Calculated properties

Task: estimate the DFT (r2SCAN) result for an iron atom occupying a tungsten lattice site in Ru1 Ta3 W2 (P4/mmm) (1/8 substitution).
Answer: DOS within ~0.4 eV of EF 0.534 states/eV per atom, spin polarization ratio near the Fermi energy 7.19 %, total magnetization of the cell 1.417 μB and largest on-site spin moment 1.982 μB

Q: What does DFT (r2SCAN) give for a selenium atom occupying a carbon lattice site (4-fold site) in Al8 C3 N4 (R-3m) (1/12 substitution)?
A: The DOS within ~0.4 eV of EF is 0.049 states/eV per atom.

Q: What does DFT-LDA give for Au3 Pt1 (Pmm2)?
A: The DOS within ~0.4 eV of EF is 0.464 states/eV per atom.

Task: estimate the DFT-LDA result for In substituting for Ga in Y4PdAg2Ga (R-3m) (1 in 4).
Answer: DOS within ~0.4 eV of EF 0.709 states/eV per atom

Task: estimate the hybrid DFT (HSE06) result for Cl substituting for O in UO2 (Fm-3m) (1 in 16) (remark: doubtful: the cells may be in different spin or electronic states, so their differences needn't come from the stated change).
Answer: DOS within ~0.4 eV of EF 0.148 states/eV per atom and spin polarization ratio near the Fermi energy 93.69 %

Q: What does DFT (r2SCAN) give for a hafnium atom occupying a zirconium lattice site in C4 Mo2 Ti1 Zr1 (P-1) (1/4 substitution)?
A: The DOS within ~0.4 eV of EF is 0.325 states/eV per atom.

Task: estimate the DFT (PBEsol) result for RhPdGa (I4mm).
Answer: DOS within ~0.4 eV of EF 0.678 states/eV per atom

Task: estimate the hybrid DFT (HSE06) result for a lithium atom occupying a palladium lattice site in Au3 Pd1 Zr2 (P4mm) (1/4 substitution).
Answer: DOS within ~0.4 eV of EF 0.284 states/eV per atom

Task: estimate the DFT (r2SCAN) result for a germanium atom occupying an aluminum lattice site (next to 8 Al and 4 Cu) in Al7 Cu1 (Cm) (1/42 substitution).
Answer: DOS within ~0.4 eV of EF 0.333 states/eV per atom

Q: What does hybrid DFT (HSE06) give for a neutral silver vacancy in Ag1 Bi2 Cu1 In2 (F222) (36-atom host supercell)?
A: The DOS within ~0.4 eV of EF is 0.353 states/eV per atom.

Q: What does hybrid DFT (HSE06) give for Au2 Pt1 Zn1 (P4mm)?
A: The DOS within ~0.4 eV of EF is 0.243 states/eV per atom.

Task: estimate the r2SCAN+rVV10 result for In1 Pb3 Zr5 (P6_3/mcm).
Answer: DOS within ~0.4 eV of EF 0.639 states/eV per atom

Task: estimate the DFT (PBEsol) result for C2 Ge1 Si13 (Cm).
Answer: DOS within ~0.4 eV of EF 0.135 states/eV per atom

Q: What does hybrid DFT (HSE06) give for a neutral germanium vacancy (5-fold site) in Au2 Ge2 La1 (P4/nmm) (30-atom host supercell)?
A: The DOS within ~0.4 eV of EF is 0.334 states/eV per atom.

Task: estimate the DFT (r2SCAN) result for Cl substituting for S (site 3 of 3) in La3TiAlS7 (P63) (1 in 14).
Answer: DOS within ~0.4 eV of EF 0.102 states/eV per atom, spin polarization ratio near the Fermi energy 42.08 %, total magnetization of the cell 5 μB and largest on-site spin moment 1.516 μB

Q: What does DFT (PBEsol) give for Fe3 Mn1 Ni6 (P2_1/m)?
A: The DOS within ~0.4 eV of EF is 0.925 states/eV per atom, the spin polarization ratio near the Fermi energy is -21.17 % and the largest on-site spin moment is 3.120 μB.